{"compound": "Ga₇AlAs₈", "space_group": "F-43m", "system": "Ba-on-Al substitution, ordered phase of the alloy", "method": "hybrid DFT (HSE06)", "r_min(Ba–As), charge state q = +1 [Å]": 2.88, "Ba dopant offset from the lattice site at q = +1 [Å]": 1.15, "r_min(Ba–As), charge state q = 0 [Å]": 2.93, "Ba dopant offset from the lattice site at q = 0 [Å]": 0.99, "r_min(Ba–As), charge state q = -1 [Å]": 2.93, "Ba dopant offset from the lattice site at q = -1 [Å]": 0.99}